Formula  Case  Functional  Remark  Result
α-cristobalite SiO2(101) with 4.9 single silanols per nm²  etch step (*O)3SnF + HCl(g) → (*O)2SnClF···*OH (HCl adding across the Sn-O back bond; Sn in place of the reacting Si atom), 1.63 nm² cell  RPBE//r2SCAN+rVV10  r2SCAN+rVV10 missed its lab check on barriers  activation barrier (from the adsorbed state) 0.33 eV; transition-state energy (relative to the separated reactants) 0.19 eV; reverse barrier 0.72 eV
O interstitial near the amorphous SiO2/amorphous InGaZnO4 interface  2.9 Å into the amorphous InGaZnO4 from interface 2, bonded to 2 O + 1 Zn at charge +2, bonded to 1 In + 1 Si + 2 Zn at charge -2  HISS  one site in one model; shallow levels aren't counted; includes a wider rearrangement of the stack; its depth differs with its charge  stable charge with the Fermi level at the VBM of amorphous InGaZnO4 2 e; stable charge with the Fermi level at the CBM of amorphous InGaZnO4 -2 e
bare W(110) slab  reaction W-[C2H6Si]* + HfCl4 → W-HfCl3* + [C2H6Si]Cl* at a full inhibitor layer of dichlorodimethylsilane (bound by SiMe2Cl2 → SiC2H6* + 2 Cl*; 2.0 per nm²), cell footprint 1.48 nm², gas pressure set to 10 Pa  transition-state theory on rev-vdW-DF2//r2SCAN+rVV10  not checked against measurements; from a constrained structure, not a true saddle; with estimated vibrations  log10 of the rate constant of the reaction from the adsorbed state in s⁻¹ (250 °C) -9.3
amorphous Si3N4 film surface with NH2 and NH site densities of 4.3 and 4.3 nm⁻², respectively  reaction N-H* + MoO2Cl2 → N-MoO2Cl* + HCl at a full inhibitor layer of trichloro(propyl)silane (bound by Si(nPr)Cl3 + H* → SiC3H7Cl2* + HCl; 2.6 per nm²), surface cell area 1.16 nm²  optB88-vdW//r2SCAN+rVV10  not checked against measurements; from a constrained structure, not a true saddle; its edge-sharing tetrahedra may be unusually reactive; one patch of a glass that a learned potential made; the products lie above the transition state; the slab has a lower form  transition-state energy (relative to the separated reactants) 0.33 eV